compound & symmetry & case & functional & remark & result & lab value \\
\hline
NaYS$_{2}$(11$\bar{2}$0) slab & R$\bar{3}$m & film thickness 8.0 Å & GGA-PBE & - & electron affinity (EA) 2.57 eV & - \\
ScTi$_{2}$TaO$_{8}$ & I$\bar{4}$ & - & GGA-PBE & - & orientationally averaged effective hole mass (harmonic average) 1.810 m_0 & - \\
Fe3N & P6322 & neutral N vacancy, 24-atom cell, N-rich & SevenNet-0 (machine-learned potential) & - & defect formation enthalpy ΔH$_{f}$ 1.02 eV & - \\
beta-brass (CuZn) & - & (110) facet, film thickness 14.7 Å & PBEsol+D3(BJ) & - & D(E) averaged from about 0.2 eV below to about 0.2 eV above E$_{F}$ 0.302 states/eV per atom & - \\
Ta$_{2}$O$_{5}$ & Cmmm & point defect F$_{\mathrm{O}}$ (site 1 of 3), site fraction 1/20 & GGA-PBE & - & calculated largest eigenvalue gap in the neighborhood of the Fermi level 2.281 eV; calculated energy separation between the highest filled and lowest empty states 0.000 eV & undoped Ta2O5 (phase not stated): band gap = 4.2 eV (300 K) \\
Pt2GeSi & P21/m & (010) surface, 5.5 Å film & GGA-PBEsol & - & D(E) averaged from about 0.2 eV below to about 0.2 eV above E$_{F}$ 0.465 states/eV per atom & - \\
PbGe$_{5}$ & C2/m & - & RPBE+D3 & - & calculated E$_{g}$ 0.00 eV & - \\
H$_{2}$P$_{2}$ZrO$_{6}$ & P$\bar{3}$m1 & - & HSE06 hybrid DFT & - & calculated minimum direct band gap 6.075 eV & - \\
HfTiN$_{2}$ & Pmmn & - & MACE-MPA-0 (machine-learned potential) & - & bulk modulus 260 GPa & - \\
TaMoN$_{2}$ & P$\bar{3}$m1 & - & GGA-PBE & - & a-axis length 2.896 angstrom; lattice constant c 5.789 angstrom & - \\
Hf$_{2}$TiSe$_{3}$Te$_{3}$ & Cm & 2D sheet, 2-layer & vdW-DF-C09 & - & electron work function 4.99 eV & - \\
Au$_{3}$AgIn(11$\bar{2}$0) slab & P3m1 & film thickness 6.9 Å & GGA-PBE & - & D(E) averaged from about 0.2 eV below to about 0.2 eV above E$_{F}$ 0.404 states/eV per atom & - \\
Sn2S3Se & Imm2 & P substituting for Se, 1 in 4 & DFT-LDA & doubtful: it includes the strain energy of another functional's geometry & substitutional energy 1.69 eV & - \\
Sn & Cmce & point defect Pb$_{\mathrm{Sn}}$ (11-fold site), x_Pb = 3.12% & GGA-PBE & - & D(E) averaged from about 0.4 eV below to about 0.4 eV above E$_{F}$ 0.535 states/eV per atom & - \\
ZnIn$_{2}$S$_{4}$ & P6$_{3}$mc & point defect Ga$_{\mathrm{Zn}}$, site fraction 1/6 & r2SCAN+rVV10 & doubtful: it includes the strain energy of another functional's geometry & substitutional energy 0.19 eV & - \\
NiAs-type SnCu & - & - & r2SCAN meta-GGA & - & D(E) averaged from about 0.2 eV below to about 0.2 eV above E$_{F}$ 0.298 states/eV per atom; mean magnitude of the group velocity on the Fermi surface 11.73 10⁵ m/s & - \\